DFT results

| Compound | System | Functional | Remark | Charge state of lowest formation energy with E_F at the silicon valence band edge [e] | q(E_F = E_C), Si [e] |
|---|---|---|---|---|---|
| O vacancy near the interface of HfO2/SiO2 on Si(001) (model 2) | 1.1 Å into amorphous HfO2 from interface 3 (the second SiO2/HfO2 interface), site bonded to 2 Hf + 1 Si | TASK | one site in one model; shallow levels aren't counted; includes a wider rearrangement of the stack; a lower structure may be missing | 2 | 0.00 |
| O vacancy near the interface of Hf0.5Zr0.5O2/SiO2 on the Si(001) substrate | 1.1 Å into the amorphous Hf0.5Zr0.5O2 from interface 2, the first interface of SiO2 with Hf0.5Zr0.5O2, at a site bonded to 1 Hf + 2 Zr | TASK | one site in one model; shallow levels aren't counted; a lower structure may be missing | 2 | 0.00 |
| P on Si's site near the interface of SiO2 on Si(001) | 2.7 Å into the Si from interface 1 | TASK | one site in one model; shallow levels aren't counted; includes a wider rearrangement of the stack | 1 | 0.00 |
| an O vacancy with added F near the interface of Si4O5N2 on Si(001) | 1.5 Å into the amorphous Si4O5N2 from interface 1 | TASK | one site in one model; shallow levels aren't counted; the passivant doesn't stay bonded at the defect | 1 | -1 |
| N(Si)2 dangling-bond defect near the Si(001)/Si3N4 interface | Si side of interface 1, d = 0.6 Å | HISS | one site in one model; shallow levels aren't counted | 0.00 | -1 |